Calculated properties

Within r2SCAN, a (110)-oriented Ag7 Al3 surface [Pmm2] (4.7 Å film) is found to have a workfunction of 4.4 eV.

A neutral indium-on-tellurium antisite in Ag1 Cu1 In2 Se2 Te2 [C2] (32-atom cell, from the pure elements) was studied in r²SCAN+SOC (remark: doubtful: it includes the strain energy of another functional's geometry), where its formation energy equals 1.6 eV.

Within BEEF-vdW, the (010) surface of Ru2CuAl3 [Cmmm] (12.5 Å film) is found to have a theoretical band-gap energy of 0.0 eV.

Co2 Ge1 Ni2 Si3 [Fmm2] was studied in PET-OMat-S (machine-learned potential) (remark: doubtful: it relaxed to a cell whose proportions differ from the given one's by over 8%), where its lowest zone-centre optic mode frequency (negative when imaginary) equals -39.95 cm^-1.

Within HISS, a (001)-oriented Mg1 S8 V4 surface [F4̄3m] (9.7 Å film) (remark: doubtful: it includes the strain energy of another functional's geometry) is found to have a specific surface energy of 0.1 J/m^2.

A slab model of the (110) surface of In2 La1 Y3 (about 9 Å thick ({10-10} on the underlying hexagonal axes), with Ga for the outermost In) was studied in HSE06, where its theoretical band-gap energy equals 0.0 eV.

Ag2 As2 Au1 K3 [C2/m] was studied in PBEsol+D3, where its hole effective mass (harmonic mean over directions) equals 0.330 m_e and its K₃Au₃As₂–K₃Ag₃As₂ mixing energy (R3̄m endmembers as reference) equals -6.038 meV per atom.

Within rev-vdW-DF2, a sheet of Hf4SnS10 [C2/m] (1 layer) is found to have an energy of cleavage of 0.3 J/m^2.

A neutral platinum monovacancy (site 1 of 3) in Ga1 Pt4 Sr2 Zn3 [P4̄m2] (30-atom cell) was studied in r²SCAN+SOC, where its DOS within ~0.4 eV of EF equals 0.351 states/eV per atom.

A neutral Rh-on-Co antisite in Rh2CoAl4 [P4/mmm] (28-atom cell, from the pure elements) was studied in r2SCAN, where its formation energy equals -1.3 eV.

A lead dopant on an indium site (site 2 of 5) in Ga1 In5 Se6 [P3m1] (1 in 20) was studied in BEEF-vdW (remark: doubtful: the moment doesn't fit the electron count, so bands are partly filled on this k-mesh), where its total magnetic moment per cell equals 0.662 Bohr magnetons and its largest local magnetic moment (spin contribution) equals 0.104 Bohr magnetons.

Within PBEsol, a (110)-oriented Ag2 Ba4 Pt1 surface [C2/m] (13.5 Å film) is found to have a workfunction of 2.4 eV.